| Compound | Space group | System | Method | Remark | Result |
|---|---|---|---|---|---|
| TaW3Se7Te | P3m1, #156 | Mo at the W position (Mo_W) (site 1 of 3), doped with 16.7% molybdenum | HSE06+D3(BJ) | - | spin polarization around the Fermi energy -15.41 %; total spin moment ms of the cell 1.725 Bohr magnetons; maximum atom-resolved spin moment 0.435 Bohr magnetons |
| ZrTi2V2N5 | I4/mmm | (110) surface, 6.4 Å film | HSE06 hybrid DFT | doubtful | spin polarization around the Fermi energy -58.88 % |
| VAu3 | Pm-3m | - | HSE06 hybrid DFT | - | spin polarization around the Fermi energy 6.47 %; maximum atom-resolved spin moment 2.726 Bohr magnetons |
| Mn2Zn5 | C2/c, #15 | (110) slab, thickness t = 8.6 Å | r2SCAN meta-GGA | not the ground state; doubtful | spin polarization around the Fermi energy -28.66 % |
| TaMnPt2 | I4/mmm | (100) surface, 3.9 Å film | r2SCAN meta-GGA | - | spin polarization around the Fermi energy -13.43 %; maximum atom-resolved spin moment 4.262 Bohr magnetons |
| LuCoH3 | Cmcm | (100) surface, 5.3 Å film | r²SCAN+rVV10 | doubtful | spin polarization around the Fermi energy -7.23 % |
| VNi3Se4 | P-43m, #215 | Cr at the vanadium position (Cr_V), sublattice concentration 1/4 | r²SCAN+rVV10 | - | spin polarization around the Fermi energy -26.58 %; total spin moment ms of the cell 10.03 Bohr magnetons; maximum atom-resolved spin moment 1.474 Bohr magnetons |
| CoNi3Cu2 | P4mm, #99 | (110) slab, thickness t = 3.5 Å | HSE06 hybrid DFT | doubtful | spin polarization around the Fermi energy -5.64 % |